r2SCAN+rVV10 predicts that hydroxylated hexagonal La2O3(0001) (rearranged, surface OH) with 0.8 HCl/nm² adsorbed (1.20 nm² cell) (remark: from a provisional projection) has a mean ICOHP for Cl-La pairs where the added Cl binds to 1 La of -2.44 eV and an ICOBI bond index of the Cl–La bonds, averaged over added Cl with La coordination number 1 of 0.39.